Crystal	Case	Theory	Remark	Shortest adsorbate-to-substrate O–Al bond distance [Å]	Shortest adsorbate-to-substrate C–Al bond distance [Å]	Shortest adsorbate-to-substrate I–Al bond distance [Å]	Longest C–C bond in the adsorbed species [Å]	Al–O bond distance in the adsorbate [Å]	max. C-O bond length (adsorbate) [Å]
Al(acac)I2 adsorbed on Al/Cu-terminated η2-CuAl(001) (axes b < c < a)	acac: acetylacetonate	rev-vdW-DF2	some starts fell apart, so it may be short-lived	1.90	2.14	2.88	1.52	1.82	1.52